Cd4AsPBr2 (space group I-42m) | r²SCAN+rVV10 | magnetic moment: 0.00 μB per atom
BaMg2In2N4 (space group P3m1) | r2SCAN | ΔEf: -0.49 eV/atom